Computed values

[DFT (PBEsol)] SrPdZn2 (R3m): minimum optical phonon frequency ω_min at the Γ point (imaginary modes negative) = 68.33 cm^-1, ρ_ph(300 K) in the ab plane = 12.73 μΩ-cm, ρ_c (phonon-limited, 300 K) = 43.26 μΩ-cm, electron-phonon coupling parameter = 0.465, mean free path l_e of conduction electrons at room temperature = 7.676 nm
[N12] Ca2ZnCd3Ga2Al2 (C2), shear strain of +1.5% between the [001] and [010] directions: calculated bandgap energy = 0.00 eV